DFT results

Compound; System; Method; Remark; Result
antipolar orthorhombic (Pbca) Hf0.5Zr0.5O2 with Al on 3.12% of the cation sites and F on 1.56% of the anion sites; stress-free, one quasi-random Zr16Hf15AlO63F cell; r2SCAN+rVV10; -; "average Bader charge per Al atom 2.60 e; average Bader charge per Hf atom 2.73 e; average Bader charge per Zr atom 2.69 e; average Bader charge per O atom -1.36 e; average Bader charge per F atom -0.83 e"
AlN (wurtzite), Ga content 8.33% of cation sites; no applied stress, one SQS realization with cell contents Al44Ga4N48; r2SCAN+rVV10; -; "average Bader charge per Al atom 2.50 e; average Bader charge per Ga atom 1.66 e; average Bader charge per N atom -2.43 e"
tetragonal (P42/nmc) HfO2 with Al on 6.25% of the cation sites and compensating vacancies on 1.56% of the O sites, with the dopants filling adjacent cation planes in turn, normal to the polar phase's b axis; stress-free, Hf30Al2O63 cell; r2SCAN+rVV10; -; "average Bader charge per Al atom 2.57 e; average Bader charge per Hf atom 2.74 e; average Bader charge per O atom -1.39 e"
Al0.83Sc0.17N (wurtzite), Y content 16.7% of cation sites; no applied stress, one SQS realization with cell contents Al32Sc8Y8N48; r2SCAN+rVV10; -; "average Bader charge per Al atom 2.49 e; average Bader charge per Y atom 1.96 e; average Bader charge per Sc atom 1.89 e; average Bader charge per N atom -2.30 e"
cubic rocksalt (B1) Al0.75Sc0.25N with 8.33% boron substitution on the cation sublattice; no applied stress, one SQS realization with cell contents Al32Sc12B4N48; r2SCAN+rVV10; -; "average Bader charge per Al atom 2.53 e; average Bader charge per Sc atom 1.90 e; average Bader charge per B atom 2.24 e; average Bader charge per N atom -2.35 e"
Al-doped tetragonal (P42/nmc) HfO2 with Al on 12.5% of cation sites and compensating vacancies on 3.12% of O sites; in-plane cell vectors of the polar phase's (001) plane scaled by 0% biaxial strain, own orientation of lowest energy, one special quasi-random Hf28Al4O62 cell; r2SCAN+rVV10; the tetragonal cell is distorted, and is tetragonal only on average; "average Bader charge per Al atom 2.58 e; average Bader charge per Hf atom 2.73 e; average Bader charge per O atom -1.40 e"
Al0.67Sc0.33N (wurtzite), La content 8.33% of cation sites; no applied stress, one SQS realization with cell contents Al28Sc16La4N48; r2SCAN+rVV10; -; "average Bader charge per Al atom 2.49 e; average Bader charge per Sc atom 1.87 e; average Bader charge per La atom 1.79 e; average Bader charge per N atom -2.22 e"
wurtzite-type Al0.67Sc0.33N doped with beryllium on 8.33% of the cation sites and oxygen on 8.33% of the anion sites; no applied stress, one SQS realization with cell contents Al28Sc16Be4N44O4; r2SCAN+rVV10; -; "average Bader charge per Al atom 2.50 e; average Bader charge per Sc atom 1.90 e; average Bader charge per Be atom 1.73 e; average Bader charge per N atom -2.30 e; average Bader charge per O atom -1.55 e"
monoclinic (P21/c) ZrO2 with Al on 3.12% and Y on 3.12% of cation sites and compensating vacancies on 1.56% of O sites; no applied stress, one SQS realization with cell contents Zr30AlYO63; r2SCAN+rVV10; -; "average Bader charge per Al atom 2.59 e; average Bader charge per Zr atom 2.68 e; average Bader charge per Y atom 2.24 e; average Bader charge per O atom -1.35 e"
hafnium-doped wurtzite Al0.75Sc0.25N (6.25% of the cation sites) with 2.08% compensating cation vacancies; (0001) thin film under -3% biaxial strain, one quasirandom Al32Sc12Hf3N48 supercell; r2SCAN+rVV10; -; "average Bader charge per Al atom 2.50 e; average Bader charge per Sc atom 1.87 e; average Bader charge per Hf atom 2.34 e; average Bader charge per N atom -2.28 e"
layered hexagonal (held flat) Al0.83Sc0.17N with compensating vacancies on 2.08% of the cation sites and compensating vacancies on 2.08% of the N sites; no applied stress, one SQS realization with cell contents Al39Sc8N47; r2SCAN+rVV10; -; "average Bader charge per Al atom 2.52 e; average Bader charge per Sc atom 1.87 e; average Bader charge per N atom -2.40 e"
w-AlN with Mg at 12.5% of the metal sites and charge-balancing vacancies at 4.17% of the N sites; no applied stress, one SQS realization with cell contents Al42Mg6N46; r2SCAN+rVV10; -; "average Bader charge per Al atom 2.49 e; average Bader charge per Mg atom 1.66 e; average Bader charge per N atom -2.49 e"
AlN, layered hexagonal, buckling suppressed by constraint, Lu dopant on 25% of cation sites; no applied stress, one SQS realization with cell contents Al36Lu12N48; r2SCAN+rVV10; -; "average Bader charge per Al atom 2.51 e; average Bader charge per Lu atom 1.93 e; average Bader charge per N atom -2.36 e"
zirconium-doped wurtzite AlN (6.25% of the cation sites) with 2.08% compensating cation vacancies; (0001) thin film under 0% biaxial strain, one quasirandom Al44Zr3N48 supercell; r2SCAN+rVV10; -; "average Bader charge per Al atom 2.50 e; average Bader charge per Zr atom 2.31 e; average Bader charge per N atom -2.44 e"
zinc blende Al0.67Sc0.33N with Lu on 16.7% of the cation sites; stress-free, one quasi-random Al24Sc16Lu8N48 cell; r2SCAN+rVV10; -; "average Bader charge per Al atom 2.48 e; average Bader charge per Sc atom 1.86 e; average Bader charge per Lu atom 1.90 e; average Bader charge per N atom -2.17 e"
ZrO2 with the monoclinic P21/c structure, Al acceptors on 6.25% of the cation sublattice, O-site vacancies (1.56%) providing charge compensation; in-plane cell vectors of the polar phase's (001) plane scaled by -3% biaxial strain, own orientation of lowest energy, one special quasi-random Zr30Al2O63 cell; r2SCAN+rVV10; -; "average Bader charge per Al atom 2.59 e; average Bader charge per Zr atom 2.67 e; average Bader charge per O atom -1.35 e"
(Zn, O)-codoped rock-salt AlN with 2.08% of the cations replaced by Zn and 2.08% of the anions by O; no applied stress, one SQS realization with cell contents Al47ZnN47O; r2SCAN+rVV10; -; "average Bader charge per Al atom 2.55 e; average Bader charge per Zn atom 1.23 e; average Bader charge per N atom -2.53 e; average Bader charge per O atom -1.77 e"
Al0.67Sc0.33N (wurtzite), Ga content 16.7% of cation sites; (0001) thin film under -3% biaxial strain, one quasirandom Al24Sc16Ga8N48 supercell; r2SCAN+rVV10; -; "average Bader charge per Al atom 2.50 e; average Bader charge per Sc atom 1.87 e; average Bader charge per Ga atom 1.64 e; average Bader charge per N atom -2.14 e"
Al0.67Sc0.33N (wurtzite), B content 16.7% of cation sites; (0001) thin film under -2% biaxial strain, one quasirandom Al24Sc16B8N48 supercell; r2SCAN+rVV10; -; "average Bader charge per Al atom 2.50 e; average Bader charge per Sc atom 1.88 e; average Bader charge per B atom 2.24 e; average Bader charge per N atom -2.25 e"
Al0.67Sc0.33N (wurtzite), Ga content 8.33% of cation sites; (0001) thin film under +2% biaxial strain, one quasirandom Al28Sc16Ga4N48 supercell; r2SCAN+rVV10; -; "average Bader charge per Al atom 2.49 e; average Bader charge per Sc atom 1.89 e; average Bader charge per Ga atom 1.63 e; average Bader charge per N atom -2.22 e"
AlN, layered hexagonal, buckling suppressed by constraint, La dopant on 8.33% of cation sites; epitaxially strained to the (0001) plane of the wurtzite phase at +1% biaxial strain, single Al44La4N48 SQS; r2SCAN+rVV10; -; "average Bader charge per Al atom 2.51 e; average Bader charge per La atom 1.77 e; average Bader charge per N atom -2.45 e"
AlN (wurtzite), Zn content 16.7% and Si content 16.7% of cation sites; (0001) thin film under +2% biaxial strain, one quasirandom Al32Zn8Si8N48 supercell; r2SCAN+rVV10; -; "average Bader charge per Al atom 2.50 e; average Bader charge per Zn atom 1.11 e; average Bader charge per Si atom 3.13 e; average Bader charge per N atom -2.37 e"
wurtzite Al0.75Sc0.25N with Zn on 2.08% of the cation sites and Hf on 2.08% of the cation sites; stress-free, one quasi-random Al34Sc12HfZnN48 cell; r2SCAN+rVV10; -; "average Bader charge per Al atom 2.49 e; average Bader charge per Sc atom 1.89 e; average Bader charge per Zn atom 1.08 e; average Bader charge per Hf atom 2.35 e; average Bader charge per N atom -2.31 e"
wurtzite AlN with Ca on 8.33% of the cation sites and Hf on 8.33% of the cation sites; (0001) film at -3% biaxial strain, one quasi-random Al40Ca4Hf4N48 cell; r2SCAN+rVV10; -; "average Bader charge per Al atom 2.50 e; average Bader charge per Ca atom 1.42 e; average Bader charge per Hf atom 2.31 e; average Bader charge per N atom -2.39 e"
random substitutional Al0.833Mg0.167 alloy with the fcc structure; -; r2SCAN meta-GGA; -; "average net Bader charge of Al -0.30 e; average net Bader charge of Mg 1.51 e"
sphalerite-structure AlN:(Mg,Ta) with 8.33 at.% Mg and 4.17 at.% Ta relative to all cations; no applied stress, one SQS realization with cell contents Al42Mg4Ta2N48; r2SCAN+rVV10; -; "average Bader charge per Al atom 2.49 e; average Bader charge per Ta atom 2.49 e; average Bader charge per Mg atom 1.69 e; average Bader charge per N atom -2.42 e"
beryllium-doped cubic rocksalt AlN (6.25% of cation sites) with a compensating nitrogen deficiency of 2.08% of the N sites; no applied stress, one SQS realization with cell contents Al45Be3N47; r2SCAN+rVV10; -; "average Bader charge per Al atom 2.54 e; average Bader charge per Be atom 1.74 e; average Bader charge per N atom -2.54 e"
AlN (wurtzite), Zn content 16.7% and Zr content 16.7% of cation sites; (0001) thin film under -2% biaxial strain, one quasirandom Al32Zn8Zr8N48 supercell; r2SCAN+rVV10; -; "average Bader charge per Al atom 2.50 e; average Bader charge per Zn atom 1.08 e; average Bader charge per Zr atom 2.28 e; average Bader charge per N atom -2.23 e"
rocksalt-structured AlN with 4.17% of its cation sites taken by Ca and 4.17% by Ti; no applied stress, one SQS realization with cell contents Al44Ca2Ti2N48; r2SCAN+rVV10; -; "average Bader charge per Al atom 2.54 e; average Bader charge per Ti atom 2.12 e; average Bader charge per Ca atom 1.36 e; average Bader charge per N atom -2.47 e"
AlN (wurtzite), Zn content 16.7% and Ti content 16.7% of cation sites; (0001) thin film under +2% biaxial strain, one quasirandom Al32Zn8Ti8N48 supercell; r2SCAN+rVV10; -; "average Bader charge per Al atom 2.50 e; average Bader charge per Zn atom 1.11 e; average Bader charge per Ti atom 2.05 e; average Bader charge per N atom -2.19 e"
cubic rocksalt (B1) AlN with 25% chromium substitution on the cation sublattice; no applied stress, one SQS realization with cell contents Al36Cr12N48; r2SCAN+rVV10; an electronic state is unsure; "average Bader charge per Al atom 2.54 e; average Bader charge per Cr atom 1.63 e; average Bader charge per N atom -2.31 e"
tetragonal (P42/nmc) Hf0.5Zr0.5O2 with Al on 6.25% of the cation sites and compensating vacancies on 1.56% of the O sites; clamped to the polar phase's (111) plane at -2% biaxial strain, in its own lowest orientation, one quasi-random Hf15Zr15Al2O63 cell; r2SCAN+rVV10; the tetragonal cell is distorted, and is tetragonal only on average; "average Bader charge per Al atom 2.59 e; average Bader charge per Hf atom 2.72 e; average Bader charge per Zr atom 2.69 e; average Bader charge per O atom -1.37 e"